{"compound": "SnZrO3", "space_group": "R-3", "system": "sheet, 1 layer", "method": "r2SCAN+rVV10", "cleaving energy [J/m2]": 0.24}
{"compound": "Mo3Re2S7Te3", "space_group": "Cm", "system": "2D sheet, layer number N = 1", "method": "rVV10", "cleaving energy [J/m2]": 0.48}